Relaxed structures from a DFT study of Ti on Si's site at the C core of the 30° Shockley partial in SiC (F-43m)

They can include metastable forms and reference structures, such as a clean host or a free molecule. Learned potentials proposed many of the starting structures, and made any amorphous part.

The defect in the dipole's cell (C288Si287Ti, charge -2), relaxed in r2SCAN:
576
Lattice="16.4965 -15.1155 0.7512 15.6266 15.1155 -0.6638 0 0 12.3218" pbc="T T T"
C 9.607 7.233 -0.282
C 13.219 4.705 -0.153
Si 20.338 5.344 -0.166
C 20.321 7.222 -0.169
Si 11.403 7.853 -0.196
Si 22.09 7.857 -0.222
C 11.425 9.749 -0.171
C 18.572 4.712 -0.126
Si 14.998 5.332 -0.128
C 14.986 7.221 -0.135
Si 16.765 7.847 -0.128
C 16.771 9.734 -0.1
Si 13.219 10.369 -0.107
Si 18.548 10.36 -0.115
C 18.568 12.245 -0.059
Si 11.631 0.277 0.027
C 13.268 12.261 -0.034
Si 15.067 12.896 -0.013
Si 20.631 -2.187 0.174
C 9.981 -0.45 0.182
C 22.52 -5.33 0.311
C 24.322 -2.759 0.331
Si 9.991 -2.281 0.257
Si 8.251 -4.82 0.384
Si 24.313 -4.68 0.382
C 8.268 -3.01 0.4
C 6.46 -5.399 0.464
Si 4.708 -2.23 0.564
Si 26.148 -2.175 0.652
C 4.711 -0.335 0.698
C 31.68 -0.323 0.85
Si 3.035 0.321 0.763
Si 29.927 0.315 0.9
C 3.228 2.212 0.918
C 26.304 -0.286 0.955
Si 5.055 2.819 0.976
Si 26.523 2.892 1.139
C 5.096 4.715 1.054
C 26.546 4.762 1.172
Si 6.903 5.324 1.177
Si 8.709 7.871 1.233
C 8.774 2.125 1.278
C 24.752 2.346 1.257
C 10.519 4.695 1.313
Si 22.993 5.385 1.289
C 22.983 7.25 1.301
C 7.329 -0.524 1.371
Si 10.556 2.794 1.361
Si 21.27 2.843 1.4
C 15.901 4.707 1.421
C 21.235 4.726 1.365
Si 12.309 5.324 1.37
Si 17.675 5.334 1.414
C 12.302 7.221 1.359
C 17.656 7.219 1.408
Si 14.091 7.845 1.402
Si 19.431 7.845 1.383
C 14.105 9.738 1.433
C 19.427 9.725 1.407
C 23.088 -0.31 1.488
Si 19.601 0.318 1.546
C 14.177 2.19 1.46
C 19.515 2.203 1.461
Si 15.947 2.819 1.465
Si 15.891 10.365 1.451
C 15.931 12.257 1.516
Si 17.718 12.893 1.507
C 12.531 -0.333 1.61
C 17.847 -0.32 1.577
Si 8.987 0.229 1.566
Si 14.279 0.303 1.573
Si 24.727 0.526 1.593
C 14.4 -12.905 1.695
Si 16.184 -12.273 1.674
C 16.231 -10.383 1.732
Si 18.019 -9.755 1.741
Si 16.223 -4.721 1.736
C 16.176 -2.837 1.684
Si 12.61 -2.217 1.706
Si 17.944 -2.205 1.678
Si 12.692 -9.74 1.782
C 12.693 -7.862 1.8
C 18.032 -7.865 1.762
Si 14.467 -7.233 1.766
Si 19.822 -7.238 1.795
C 14.449 -5.351 1.753
C 19.812 -5.347 1.776
Si 10.895 -4.751 1.828
Si 21.599 -4.712 1.823
C 10.867 -2.888 1.8
C 21.557 -2.822 1.759
Si 23.334 -2.161 1.783
C 23.413 -7.879 1.911
Si 9.137 -7.254 1.904
C 9.127 -5.393 1.923
Si 7.354 -2.32 1.888
C 25.22 -5.329 1.959
Si 5.573 -4.77 2.02
Si 27.026 -4.73 2.109
C 5.581 -2.903 2.056
C 27.065 -2.834 2.188
Si 5.777 0.262 2.161
Si 28.883 -2.219 2.265
C 2.175 -0.327 2.294
Si 0.435 0.314 2.336
C 29.029 -0.324 2.419
Si 27.296 0.322 2.506
C 5.976 2.15 2.508
C 27.378 2.223 2.648
C 7.809 4.659 2.747
Si 25.661 5.382 2.736
Si 7.812 2.732 2.753
Si 23.889 2.946 2.826
C 23.877 4.797 2.818
Si 9.603 5.315 2.825
C 9.607 7.226 2.799
C 11.478 2.177 2.949
C 22.164 2.224 2.94
C 13.217 4.703 2.929
Si 20.34 5.347 2.913
C 14.986 7.221 2.945
C 20.324 7.227 2.911
Si 11.401 7.851 2.885
Si 22.094 7.864 2.858
C 11.42 9.749 2.91
Si 22.222 0.332 3.038
C 16.856 2.196 3.017
Si 13.259 2.813 2.977
Si 18.616 2.83 2.995
C 18.574 4.714 2.953
Si 14.998 5.332 2.953
Si 16.766 7.848 2.952
C 16.776 9.738 2.98
Si 13.215 10.368 2.975
Si 18.557 10.364 2.964
C 13.259 12.261 3.05
C 18.595 12.255 3.019
C 15.197 -0.324 3.119
C 20.487 -0.31 3.113
Si 11.583 0.292 3.119
Si 16.945 0.31 3.102
Si 15.056 12.895 3.071
C 17.054 -12.905 3.205
Si 18.852 -12.274 3.216
C 13.517 -2.847 3.244
C 18.856 -2.833 3.243
Si 15.273 -2.207 3.212
C 9.797 -0.354 3.216
Si 13.528 -12.268 3.255
C 13.568 -10.38 3.306
C 18.903 -10.383 3.283
Si 15.347 -9.75 3.282
Si 20.701 -9.762 3.334
C 15.356 -7.864 3.302
C 20.72 -7.864 3.35
Si 17.136 -7.234 3.299
C 17.122 -5.349 3.284
Si 13.555 -4.727 3.295
Si 18.901 -4.718 3.299
Si 9.951 -2.229 3.32
Si 20.627 -2.193 3.259
C 10.034 -7.872 3.418
Si 11.806 -7.243 3.356
Si 22.514 -7.235 3.423
C 11.793 -5.373 3.351
C 22.521 -5.327 3.391
C 24.331 -2.749 3.407
C 6.457 -5.38 3.544
Si 8.223 -4.745 3.468
Si 24.316 -4.677 3.461
C 8.187 -2.84 3.481
Si 4.762 -2.245 3.641
Si 26.178 -2.187 3.73
C 4.92 -0.352 3.746
Si 3.135 0.303 3.823
C 31.65 -0.325 3.939
C 26.42 -0.319 4.049
Si 29.904 0.315 3.993
Si 24.773 0.525 3.957
C 3.253 2.199 3.991
Si 5.071 2.811 4.047
C 5.101 4.71 4.125
Si 26.537 2.9 4.225
C 24.781 2.34 4.343
C 26.552 4.767 4.255
Si 6.907 5.316 4.25
Si 8.709 7.871 4.312
C 8.746 2.124 4.391
C 10.515 4.69 4.398
C 21.234 4.728 4.446
Si 22.992 5.389 4.376
C 12.302 7.22 4.439
C 22.984 7.254 4.381
C 14.183 2.193 4.539
C 19.513 2.205 4.541
Si 10.551 2.789 4.454
Si 15.953 2.821 4.544
Si 21.267 2.845 4.483
C 15.904 4.709 4.501
Si 12.31 5.324 4.453
Si 17.677 5.336 4.494
C 17.658 7.221 4.488
Si 14.091 7.845 4.482
Si 19.432 7.847 4.463
C 14.106 9.738 4.511
C 19.429 9.726 4.49
Si 15.893 10.366 4.53
C 23.197 -0.274 4.594
Si 14.289 0.305 4.634
Si 19.591 0.318 4.635
C 15.934 12.257 4.59
Si 17.722 12.894 4.58
C 12.54 -0.332 4.654
C 17.842 -0.319 4.66
C 14.392 -12.904 4.777
Si 16.177 -12.271 4.756
C 16.228 -10.382 4.813
Si 18.016 -9.751 4.822
C 18.032 -7.861 4.843
Si 14.469 -7.233 4.849
C 14.451 -5.352 4.836
Si 16.224 -4.721 4.818
C 10.865 -2.867 4.841
C 16.177 -2.837 4.766
C 21.573 -2.808 4.838
Si 12.617 -2.216 4.771
Si 17.944 -2.205 4.761
Si 8.933 0.254 4.803
Si 12.696 -9.738 4.865
C 12.696 -7.863 4.885
Si 19.822 -7.234 4.876
C 19.815 -5.34 4.856
Si 10.896 -4.744 4.89
Si 21.605 -4.703 4.903
Si 23.363 -2.143 4.87
C 23.415 -7.884 4.986
Si 9.139 -7.252 4.967
C 9.13 -5.39 4.969
C 25.218 -5.33 5.039
Si 5.575 -4.769 5.111
Si 7.342 -2.299 5.118
Si 27.024 -4.731 5.195
C 5.578 -2.903 5.164
C 27.06 -2.836 5.282
C 2.195 -0.324 5.338
Si 28.876 -2.213 5.354
Si 0.447 0.314 5.393
Si 5.717 0.29 5.382
C 29.004 -0.318 5.524
Si 27.249 0.334 5.607
C 5.951 2.179 5.601
C 7.34 -0.489 5.675
C 27.377 2.228 5.735
C 7.804 4.678 5.827
Si 25.657 5.387 5.817
Si 7.799 2.761 5.851
Si 23.895 2.906 5.895
C 23.881 4.777 5.893
Si 9.602 5.323 5.908
C 9.607 7.232 5.878
Si 22.094 7.861 5.939
C 11.501 2.185 6.027
C 22.161 2.226 6.015
C 13.224 4.71 6.009
C 18.574 4.714 6.034
Si 15.002 5.336 6.033
Si 20.34 5.347 5.994
C 14.988 7.224 6.026
C 20.324 7.226 5.992
Si 16.767 7.85 6.033
Si 11.403 7.852 5.966
C 11.425 9.748 5.99
Si 18.552 10.363 6.045
Si 22.256 0.343 6.101
C 16.856 2.197 6.098
Si 13.271 2.823 6.058
Si 18.616 2.831 6.076
C 16.774 9.737 6.061
Si 13.219 10.368 6.054
C 18.572 12.248 6.101
C 13.269 12.261 6.127
Si 15.068 12.896 6.149
C 9.979 -0.364 6.241
C 15.187 -0.322 6.198
C 20.504 -0.303 6.178
Si 11.674 0.297 6.185
Si 16.94 0.311 6.183
C 17.058 -12.905 6.278
Si 13.527 -12.268 6.34
Si 18.856 -12.275 6.289
C 13.51 -2.842 6.322
C 18.859 -2.831 6.322
Si 15.27 -2.205 6.291
Si 20.631 -2.186 6.335
C 13.569 -10.381 6.389
C 18.904 -10.384 6.356
Si 15.347 -9.75 6.364
Si 20.702 -9.764 6.408
C 15.357 -7.864 6.384
C 20.72 -7.865 6.427
Si 11.802 -7.236 6.434
Si 17.137 -7.234 6.381
C 11.784 -5.361 6.426
C 17.124 -5.348 6.366
Si 13.551 -4.722 6.375
Si 18.903 -4.716 6.379
Si 9.998 -2.25 6.392
C 10.026 -7.856 6.499
Si 22.514 -7.234 6.498
C 22.518 -5.328 6.469
Si 8.258 -4.811 6.541
Si 24.313 -4.679 6.542
C 8.279 -2.991 6.54
C 24.322 -2.758 6.491
C 6.466 -5.391 6.624
Si 4.713 -2.231 6.724
Si 26.148 -2.175 6.813
C 4.741 -0.335 6.842
Si 3.053 0.319 6.918
C 31.681 -0.323 7.014
C 26.303 -0.286 7.117
Si 29.928 0.315 7.063
C 3.232 2.213 7.075
Si 5.055 2.826 7.131
C 5.095 4.722 7.208
Si 26.523 2.893 7.3
C 26.546 4.764 7.334
Si 6.902 5.339 7.326
C 7.379 -0.492 7.422
C 8.783 2.158 7.446
C 24.752 2.346 7.419
Si 8.709 7.877 7.392
Si 10.568 2.812 7.527
C 10.525 4.707 7.475
C 21.236 4.729 7.526
Si 12.315 5.333 7.534
Si 22.995 5.388 7.451
C 12.306 7.227 7.52
C 22.985 7.256 7.462
Si 19.435 7.851 7.544
C 23.088 -0.309 7.649
C 14.186 2.197 7.622
C 19.516 2.205 7.622
Si 15.954 2.824 7.627
Si 21.271 2.845 7.561
C 15.906 4.712 7.582
Si 17.679 5.338 7.575
C 17.66 7.224 7.569
Si 14.094 7.85 7.564
C 14.108 9.742 7.593
C 19.435 9.733 7.567
Si 15.895 10.368 7.612
C 17.848 -0.318 7.739
Si 9.024 0.273 7.705
Si 14.294 0.308 7.727
Si 19.601 0.319 7.707
C 15.936 12.259 7.676
Si 17.725 12.895 7.668
Si 16.184 -12.273 7.836
C 16.177 -2.835 7.845
Si 17.945 -2.204 7.84
C 12.555 -0.325 7.754
Si 24.727 0.527 7.754
C 14.401 -12.905 7.857
C 16.231 -10.383 7.893
Si 18.019 -9.754 7.902
Si 12.692 -9.739 7.943
C 18.033 -7.864 7.924
Si 14.468 -7.232 7.928
C 14.45 -5.35 7.914
C 19.812 -5.345 7.937
Si 16.224 -4.72 7.897
C 10.871 -2.869 7.936
C 21.557 -2.821 7.92
Si 12.619 -2.21 7.861
Si 23.334 -2.16 7.944
C 12.694 -7.861 7.962
Si 19.822 -7.237 7.956
Si 10.897 -4.739 7.979
Si 21.599 -4.711 7.983
Si 7.371 -2.287 8.023
C 23.412 -7.869 8.062
Si 9.137 -7.244 8.066
C 9.128 -5.376 8.083
C 25.22 -5.326 8.119
Si 5.582 -4.758 8.18
C 5.598 -2.888 8.213
Si 27.027 -4.727 8.27
C 27.066 -2.833 8.349
Si 5.819 0.283 8.296
Si 28.884 -2.218 8.426
C 2.193 -0.325 8.451
Si 0.445 0.314 8.496
C 29.029 -0.323 8.581
Si 27.296 0.323 8.667
C 5.981 2.17 8.656
C 27.378 2.223 8.809
Si 7.81 2.794 8.9
C 7.8 4.706 8.885
Si 25.661 5.386 8.897
Si 23.889 2.947 8.987
C 23.877 4.799 8.979
Si 9.603 5.33 8.986
C 9.609 7.238 8.958
Si 11.404 7.858 9.047
Si 22.097 7.872 9.019
C 11.49 2.192 9.104
C 22.164 2.225 9.101
Si 13.264 2.822 9.139
C 13.224 4.711 9.09
C 18.575 4.716 9.114
Si 15.002 5.336 9.115
Si 20.342 5.35 9.074
C 14.99 7.225 9.106
C 20.326 7.231 9.072
Si 16.77 7.852 9.113
C 16.781 9.741 9.141
C 11.423 9.754 9.071
Si 13.217 10.371 9.136
Si 18.562 10.369 9.126
C 9.888 -0.365 9.242
Si 22.222 0.332 9.199
C 16.857 2.197 9.179
Si 18.617 2.831 9.157
C 13.261 12.264 9.21
C 18.605 12.26 9.179
Si 15.059 12.896 9.231
C 15.194 -0.322 9.281
C 20.487 -0.31 9.275
Si 11.608 0.305 9.262
Si 16.944 0.311 9.265
C 17.058 -12.905 9.365
Si 13.529 -12.267 9.416
Si 18.856 -12.275 9.375
C 18.905 -10.384 9.442
Si 15.348 -9.75 9.443
C 17.122 -5.348 9.446
C 13.515 -2.843 9.404
C 18.856 -2.833 9.405
Si 15.272 -2.205 9.373
Si 20.627 -2.193 9.421
C 13.568 -10.379 9.467
Si 20.703 -9.76 9.493
C 15.356 -7.864 9.464
C 20.721 -7.863 9.509
Si 11.805 -7.237 9.515
Si 17.137 -7.234 9.461
C 11.79 -5.364 9.506
Si 13.554 -4.723 9.455
Si 18.902 -4.718 9.46
Si 9.964 -2.206 9.467
C 10.033 -7.867 9.577
Si 22.515 -7.232 9.581
C 22.521 -5.325 9.551
Si 8.223 -4.719 9.632
Si 24.316 -4.675 9.622
C 8.189 -2.792 9.641
C 24.331 -2.748 9.568
C 6.461 -5.37 9.705
Si 4.778 -2.24 9.802
Si 26.178 -2.186 9.891
C 4.961 -0.347 9.902
Si 3.156 0.303 9.983
C 31.654 -0.323 10.097
Si 24.773 0.525 10.118
C 26.42 -0.318 10.209
Si 29.907 0.316 10.152
C 3.257 2.199 10.15
Si 5.073 2.812 10.205
C 5.103 4.713 10.284
Si 26.537 2.901 10.385
C 26.551 4.768 10.415
Si 6.907 5.329 10.407
C 8.716 2.284 10.481
C 24.781 2.34 10.504
Si 22.992 5.39 10.537
C 22.983 7.256 10.542
Si 8.71 7.876 10.473
Si 10.534 2.799 10.6
Si 21.266 2.845 10.644
C 10.525 4.708 10.556
C 21.234 4.728 10.607
Si 12.312 5.332 10.613
C 12.306 7.228 10.599
C 17.657 7.22 10.649
Si 14.093 7.848 10.643
Si 19.431 7.847 10.625
C 14.18 2.192 10.701
C 19.512 2.205 10.703
Si 15.95 2.821 10.706
C 15.903 4.708 10.662
Si 17.677 5.335 10.655
C 14.108 9.741 10.672
C 19.428 9.725 10.652
Si 15.895 10.367 10.69
Si 17.726 12.896 10.74
C 12.532 -0.332 10.818
C 17.839 -0.319 10.823
C 23.197 -0.274 10.755
Si 14.28 0.304 10.8
Si 19.589 0.318 10.797
C 15.937 12.259 10.75
C 14.394 -12.904 10.938
Si 16.18 -12.271 10.916
C 16.174 -2.836 10.928
Si 12.609 -2.214 10.933
Si 17.942 -2.205 10.923
Ti 8.866 0.283 10.902
C 16.229 -10.382 10.974
Si 18.018 -9.751 10.983
Si 12.695 -9.736 11.025
C 12.695 -7.859 11.044
C 18.033 -7.861 11.004
Si 14.468 -7.231 11.009
Si 19.824 -7.235 11.037
C 14.449 -5.35 10.997
C 19.816 -5.341 11.018
Si 10.893 -4.738 11.048
Si 16.222 -4.72 10.979
C 10.859 -2.867 11.001
C 21.574 -2.808 11
Si 23.363 -2.143 11.031
C 23.415 -7.876 11.148
Si 9.137 -7.248 11.126
C 9.127 -5.383 11.129
Si 21.606 -4.704 11.065
C 25.219 -5.326 11.2
Si 5.575 -4.768 11.273
C 5.576 -2.908 11.325
Si 7.335 -2.27 11.32
Si 27.025 -4.729 11.356
C 27.061 -2.834 11.443
Si 28.877 -2.212 11.515
C 2.199 -0.323 11.494
Si 0.449 0.314 11.55
Si 5.724 0.286 11.575
C 29.005 -0.317 11.683
Si 27.25 0.335 11.767
C 5.941 2.185 11.764
C 27.377 2.228 11.895
C 7.276 -0.528 12.033
Si 7.786 2.776 11.989
C 7.799 4.692 11.995
Si 25.656 5.386 11.976
Si 23.894 2.905 12.055
C 23.881 4.776 12.054
Si 9.603 5.324 12.066
C 11.482 2.175 12.183
C 22.16 2.225 12.176
Si 13.257 2.815 12.217
Si 18.613 2.829 12.238
C 20.504 -0.304 12.338
Si 16.933 0.31 12.346
Si 22.256 0.343 12.262
C 16.853 2.195 12.26
C 17.06 -12.905 12.439
Si 18.859 -12.276 12.45
C 15.177 -0.322 12.364
Si 13.527 -12.268 12.5
C 13.568 -10.38 12.548
C 18.906 -10.385 12.517
Si 15.347 -9.75 12.524
C 15.357 -7.864 12.544
Si 17.137 -7.234 12.541
C 17.124 -5.349 12.526
Si 13.548 -4.722 12.536
Si 18.903 -4.717 12.54
C 13.503 -2.842 12.486
C 18.859 -2.832 12.483
Si 15.264 -2.206 12.454
Si 20.706 -9.767 12.571
C 20.722 -7.868 12.589
Si 11.8 -7.234 12.595
C 11.78 -5.36 12.588
C 10.024 -7.858 12.657
Si 22.515 -7.237 12.663
